Computed values

Crystal, System, Theory, "C-Si distance at the transition state (a bond that the reaction forms, shorter of two) [Å]", "C-Si distance at the transition state (a bond that the reaction forms, longer of two) [Å]", Si-Si distance at the transition state (a bond that the reaction breaks) [Å], Lower bound on the transition state's imaginary frequency [cm-1]
Si(100) (2×1) reconstructed surface with every dimer atom capped by one H, "reaction hexyne → C6H10* (in which the surface's Si-Si bond parts; hexyne = 3-hexyne), supercell area of 1.18 nm²", r²SCAN+rVV10, 2.11, 2.82, 2.98, 125